Within LDA, ilmenite cadmium metastannate (remark: doubtful: it includes the strain energy of another functional's geometry) is found to have a structural energy difference relative to the Cm form of -114.2 meV per atom.
Within r²SCAN, Ru₉Rh (P-6m2) (-1.2% equibiaxial strain in (0001)) is found to have an ε⊥ (normal to the (0001) plane) of 0.682 %.
Within r²SCAN, filled skutterudite NaFe₄Sb₁₂ is found to have a net magnetic moment μ of 0.18 μB/atom.
Within vdW-DF-cx, NbPt₂ (Immm) is found to have a formation energy per atom of -0.74 eV per atom.
Within EAM (force field), Ti₄MoAl₃ (Cm) (-3% biaxial (100) strain at constant perpendicular cell length) (remark: doubtful) is found to have a strain energy per atom of 23.91 meV per atom and an average in-plane normal stress (+ tensile, − compressive) of -7.792 GPa.
CdCl2-type nickel chloride (+2% biaxial (0001) strain at constant perpendicular cell length) was studied in HSE06, where its net magnetic moment μ equals 0.67 μB/atom.
Within PW91, Bi₅Sb₃ (R3m) is found to have a frequency of the lowest Γ-point optical mode (negative values denote imaginary frequencies) of 27.56 cm-1.
boron phosphide (BP) (P6₃/mmc) was studied in PBE (remark: doubtful: it includes the strain energy of another functional's geometry), where its formation energy per atom equals 0.77 eV per atom. In the lab, BP (cubic, F-43m) shows a formation enthalpy of -0.598 eV/atom (298 K).